Calculated properties

ZrTaS3Te (space group P3m1) | SCAN (remark: doubtful: it includes the strain energy of another functional's geometry) | enthalpy of formation: -1.10 eV/atom
beta-MgPd3 (space group Pm-3m) | AM05 | enthalpy of formation: -0.44 eV/atom
Pt4SSe5Te2 (space group P3m1) | LDA (remark: doubtful: it includes the strain energy of another functional's geometry) | enthalpy of formation: -0.41 eV/atom
ZrTiMo2Si4 (space group Pmm2) | PBE | enthalpy of formation: -0.33 eV/atom